Calculated properties

formula & symmetry & system & method & mean ratio of phonon line width to phonon frequency at 300 K (DFT-BTE, r2SCAN) [%] \\
\hline
NaBF4 & I41/a & temperature: 300 & Boltzmann equation in r²SCAN & 9.1 \\
RbSbF4 & P21/m & temperature: 300 & Boltzmann equation in r²SCAN & 21.5 \\
Ca3Zn3Te2O12 & Ia-3d & temperature: 300 & Boltzmann equation in r²SCAN & 2.1 \\
LiLuS$_2$ & No. 166 & temperature: 300 & Boltzmann equation in r²SCAN & 8.4 \\
CsNb(PO$_4$)$_2$ & No. 15 & temperature: 300 & Boltzmann equation in r²SCAN & 12.1 \\
skutterudite CeFe4P12 & - & - & Boltzmann equation in r²SCAN & 0.3 \\
CsLiCl$_2$ & No. 129 & temperature: 300 & Boltzmann equation in r²SCAN & 19.7 \\
TbAgPo2 & P212121 & temperature: 300 & Boltzmann equation in r²SCAN & 8.4 \\
Ca$_3$Ga$_2$Si$_3$O$_{12}$ garnet & - & - & Boltzmann equation in r²SCAN & 1.1 \\
α-Cs2MoO4 & Pnma & temperature: 300 & Boltzmann equation in r²SCAN & 66.9 \\
RbB$_3$O$_5$ & No. 76 & temperature: 300 & Boltzmann equation in r²SCAN & 13.4 \\
Rb$_2$ZnGeO$_4$ & No. 7 & temperature: 300 & Boltzmann equation in r²SCAN & 16.1 \\
cubic CaHfF$_6$ & - & temperature: 300 & Boltzmann equation in r²SCAN & 25.0 \\